{"formula": "[Au(NO3)(H2O)](aq)", "case": "linear, singlet, ligand bound by 1 O; ligand, in any protonation state: nitrate", "xc": "B3LYP-D4/C-PCM with no outer waters", "Au–O(ligand) bond length [Å]": 2.046, "Au–O(H2O) bond length [Å]": 2.078}